First-principles data

A C atom (bonded to 3 H and S) of intact adsorbed MeSH on uncovered (111) face of iridium (adsorbed at an areal density of 0.98/nm²) was studied in r2SCAN ΔSCF on r2SCAN+rVV10 geometries (remark: its lab check passed, but had no case like this), where its core-level C 1s binding energy (from the Fermi level, calibrated to one measured line) equals 284.82 eV.